{"formula": "NiAg₈", "sg": "#139", "xc": "GGA-PBEsol", "elastic stiffness coefficient c33 [GPa]": 152.8, "elastic stiffness coefficient c44 [GPa]": 61.57, "ν_H": 0.362, "isotropic aggregate V_P [km/s]": 4.090, "v_t (polycrystal) [km/s]": 1.904, "Debye temperature Θ_D from the average sound velocity [K]": 253.6}
{"formula": "ZrNiGe", "sg": "P4/nmm", "xc": "GGA-PBEsol", "elastic stiffness coefficient c33 [GPa]": 293.5, "elastic stiffness coefficient c44 [GPa]": 80.21, "ħω_p (directional average) [eV]": 2.769, "basal-plane Drude plasma energy ħω_p [eV]": 3.058, "ħω_p,c [eV]": 2.074, "direction-averaged ρλ [10⁻¹⁶ Ω m²]": 18.55}
{"formula": "SrMgIrGa", "sg": "R3m", "xc": "GGA-PBEsol", "elastic stiffness coefficient c33 [GPa]": 45.24, "elastic stiffness coefficient c44 [GPa]": 23.70, "ħω_p (directional average) [eV]": 4.447, "basal-plane Drude plasma energy ħω_p [eV]": 5.275, "ħω_p,c [eV]": 1.917, "direction-averaged ρλ [10⁻¹⁶ Ω m²]": 15.69}
{"formula": "V₄In₃", "sg": "#191", "xc": "GGA-PBEsol", "remark": "not the ground state; doubtful", "elastic stiffness coefficient c33 [GPa]": 244.8, "elastic stiffness coefficient c44 [GPa]": 76.99, "ν_H": 0.324, "isotropic aggregate V_P [km/s]": 4.877, "v_t (polycrystal) [km/s]": 2.489, "Debye temperature Θ_D from the average sound velocity [K]": 322.9}